| compound | space group | case | method | mean separation of the defect's aluminum atom from 4 neighbouring nitrogen atoms [Å] | total spin magnetic moment [μ_B] |
|---|---|---|---|---|---|
| β-Si3N4 | P63/m | Al on Si's site, charge -1, Cs symmetry | r2SCAN meta-GGA | 1.829 | 0 |